- CaCO3(10-12) (space group P63/mmc): r2SCAN surface energy 0.6 J m⁻²; vs experimental value: CaCO3 (R-3c): surface energy = 0.23 J/m² (single crystal, solid-vapour)
- Bi2Sb2S3(0001) (space group R-3m): r2SCAN+rVV10 surface energy 0.2 J m⁻²